At the r2SCAN level, the (001) surface of Pt2Mo-type VNi2 (Immm) (11.3 Å film) (remark: doubtful: it includes the strain energy of another functional's geometry) shows an E_surf of 3.0 J/m2.
At the RPBE level, the (010) surface of SnSiO4 (Cmmm) (9.8 Å film) (remark: doubtful: it includes the strain energy of another functional's geometry) shows an E_surf of 0.9 J/m2.